Compound  Symmetry  Case  Method  Remark  Result
dehydrated a-SiO2 (strained, exposed Si sites, 1.4 free OH nm⁻²)  -  C atom (bonded to H, 2 C and Ru, and to Si of the surface) of intact adsorbed (benzene)(1,3-cyclohexadiene)ruthenium, at a coverage of 0.69/nm²  r2SCAN+rVV10  one small patch, and a learned potential made the glass; the surface is metastable, as it has a lower form  r(C-H) 1.18 Å; minimum bond distance r_min(C–C) 1.49 Å; upper end of the C–C bond-length range 1.54 Å; r(C-Ru) 2.37 Å; C–Si bond length to the surface 1.93 Å; height z (z = 0 at the top heavy atom of the adsorbate-free surface) 0.3 Å
bare GaN(10-10)  -  surface N atom (bonded to 3 Ga, and to B of the adsorbate; level with the adsorbate-free surface's top heavy atom) beside reacted B2H6 (rearranged), coverage 1.01 per nm²  PBEsol ΔSCF on r2SCAN+rVV10 geometries  its lab check passed, but had no case like this; other products may be lower  N 1s core-level binding energy (CLBE, from the surface's pre-adsorption vacuum level, aligned to one measured peak) 402.34 eV; N 1s binding energy shift relative to the substrate peak 0.26 eV
monolayer MoSe2 with an adsorbed Re_5 cluster  -  best structure from the search, no reaction with the substrate  PBEsol  the same calculation in r2SCAN+rVV10 missed its lab check  energy per atom relative to the bulk metal 3.57 eV; per-atom atomisation energy of the adsorbed cluster into gas-phase atoms, leaving the clean slab 5.22 eV
single Sc impurity in porous organosilicate glass (SiCOH) with methyl groups numbering two-thirds of the Si atoms  -  EF = (E_VBM + E_CBM)/2  DD-PBE0 on r2SCAN geometries  not checked against measurements; the glass is a bond-switching model; a higher charge may be more stable  q of the most stable charge state 1 e
a-Si2N2O with coverages of 1.7 nm⁻² for NH2, 3.4 nm⁻² for OH and 3.4 nm⁻² for NH  -  etch step (*N)(*O)2SiF + HF(g) + NH3(g) → (*N)(*O)SiF2 + *OH + NH3(g) (HF breaking the Si-O back bond, with NH3 as the proton's relay), at the Si initially bonded to F (1.59 Å), O (1.62 Å), O (1.62 Å) and N (1.70 Å), breaking its 1.62 Å bond, 1.18 nm² cell  RPBE//r2SCAN+rVV10  r2SCAN+rVV10 missed its lab check on barriers; a higher saddle may lie on the way; its edge-sharing tetrahedra may be unusually reactive; one patch of a glass that a learned potential made; one site of one small amorphous model; the saddle covers only a later part of the step; the surface is metastable, as it has a lower form  barrier height relative to the separated reactants 0.10 eV
monoclinic hafnium(IV) oxide  P21/c  nearest-neighbor O_i–H_i pair, total magnetic moment 1 μB for q = +2 and 0 μB for q = +1, metastable configuration at q = +2  HISS  the pair isn't bound at some charges; one charge is only metastable; from an extrapolated curve; such values missed their lab check  relaxation energy in charge state +1, from the equilibrium geometry of charge state +2 1.45 eV; Huang–Rhys factor in charge state +1, starting from the geometry of charge state +2 44
zinc blende BeO  -  stress-free  r2SCAN+rVV10  -  Bader charge of Be (average) 1.75 e; Bader charge of O (average) -1.75 e
reactant-side complex (gas-phase ligand exchange, Sc(C2H5)2Br + Zn(C2H5)2 → Sc(C2H5)3 + Zn(C2H5)Br)  -  S = 0  r2SCAN-D4//ωB97X-D3(BJ)  not checked against measurements  relative enthalpy at 298 K (vs. separated reactants) -108.8 kJ mol⁻¹
rutile (titanium(IV) oxide)  -  nearest-neighbor Mg_Ti–Mg_Ti pair, charge -1, spin 1/2, about C1 symmetry, nucleus: O with 1 O at 1.32 Å, 1 Mg at 2.07 Å and 1 Ti at 2.16 Å, with the most spin  r2SCAN on HSE06 geometries  this charge is never the stable one; the sign means little, as η is near 1  ¹⁷O quadrupolar coupling constant CQ -14.3 MHz
gas-phase metathesis reaction Ta(N(CH3)2)5 + BH3 ⟶ TaH(N(CH3)2)4 + BH2N(CH3)2  -  -  ωB97X-D3(BJ)  -  r(Ta–H) for the bond formed in the first product 1.78 Å; MBO(Ta–H) for the new bond in the first product 0.99; Hirshfeld charge q(Ta) in the first product 0.65 e; r_B–N (new bond in product 2) 1.39 Å; Mayer bond order (MBO) of the newly formed B–N bond in the second product 1.45; partial atomic charge of boron in the second product (Hirshfeld method) 0.10 e
gaseous Mn(OH)(hfac)  -  name: (hexafluoroacetylacetonato)(hydroxo)manganese  binary-encounter-Bethe (BEB) theory on G0W0 levels//ωB97X-D3(BJ)  not checked against measurements  maximum of the total ionization cross section σ_ion(E) for electron collisions 23.4 Å²; incident electron energy at maximum ionization cross section 106 eV
MgSiO3 in the amorphous state  -  one H2O molecule, static structure, most stable location in one simulation box, center-to-nearest-atom distance in undisturbed glass: 2.4 Å, shortest contact: H···O 1.79 Å  r2SCAN+rVV10  a learned potential made the glass; for the intact gas, which may also react with the glass  harmonic vibrational frequency of the guest's 7th highest mode with the glass atoms frozen 370 cm⁻¹; harmonic vibrational frequency of the guest's 8th highest mode with the glass atoms frozen 250 cm⁻¹; harmonic vibrational frequency of the guest's 9th highest mode with the glass atoms frozen 220 cm⁻¹
solid Rh(C6H8)(C5H4Me) (C6H8 has SMILES C1=CCCC=C1)  -  molecular crystal, space group P21/c, 4 formula units per primitive cell, hypothetical packing copied from the Ir analogue  rev-vdW-DF2  this method missed its lab check on differences between like compounds; probably too high, as the crystal has no thermal expansion or disorder  Δ_subS at 298 K and 1 bar 222 J/(mol K)
boron monoarsenide (BAs)  F-43m  compression ∥ [110], all other σij = 0  r²SCAN  -  length of the most stretched B–As bond at 0% compressive strain 2.072 Å; length of the most stretched B–As bond at 0.8% compressive strain 2.072 Å; length of the most stretched B–As bond at 2% compressive strain 2.071 Å; length of the most stretched B–As bond at 4% compressive strain 2.069 Å; length of the most stretched B–As bond at 6% compressive strain 2.066 Å; length of the most stretched B–As bond at 8% compressive strain 2.064 Å
first transition state in the aqueous cleavage of the Si-Si bond of SiF2-Si on an edge of a ten-atom cage cut from silicon and capped with H, as on a (100) face (a cluster model of silicon) by water (helped by H3PO4)  -  3 further explicit waters, etchant at 1 mol/L, associative path; at this point: Si-O forms and 2 H transfers  B3LYP-D4/C-PCM  -  interatomic distance r(Si-Si) for the bond to the departing group 2.352 Å; magnitude of the unstable-mode frequency 577 cm⁻¹; silicon–oxygen separation along the forming bond 1.929 Å; ∠(incoming group···central atom–leaving group) 96 deg
amorphous ternary oxide containing gallium and zinc in a mole ratio of 2 to 1  -  O atom (bonded to 2 Ga and 1 Zn; 3.86 Å from the defect) at an O vacancy holding two H (charge +2; as one H on metal and a hydroxyl; the missing O was bonded to 2 Ga and 1 Zn; nearest metals Ga at 1.7 Å, Zn at 2.0 Å, Ga at 2.5 Å, Zn at 2.9 Å and Ga at 3.1 Å)  HSE06 on r2SCAN geometries  such values missed their lab check; a learned potential made the glass; includes a lasting rearrangement of the glass  ¹⁷O quadrupole coupling constant (C_Q) 5.50 MHz